At the r²SCAN+U level, NaFe(SeO3)2 in Pna2_1, #33 shows a magnetization M of 0.00 Bohr magnetons per atom.

According to r²SCAN+rVV10, Hg3TeS2 in C2, #5 has a magnetization M of 0.00 Bohr magnetons per atom.

According to HSE06 hybrid DFT, Ge4Se3S in Pmn2_1, #31 has a magnetization M of 0.00 Bohr magnetons per atom.

At the r2SCAN meta-GGA level, Ca4Ti3SnSi4O20 in P-1, #2 shows a magnetization M of 0.00 Bohr magnetons per atom.

According to HSE06+D3, MgIn2Te2Se2 in P-3m1, #164 has a magnetization M of 0.00 Bohr magnetons per atom.

According to r2SCAN meta-GGA, MgZrBi in P4/nmm, #129 has a magnetization M of 0.00 Bohr magnetons per atom.

According to r2SCAN meta-GGA, HfTi5C6 in C2/m, #12 has a magnetization M of 0.00 Bohr magnetons per atom.

According to DFT-LDA, GaTi8N4 in I4/m has a magnetization M of 0.00 Bohr magnetons per atom.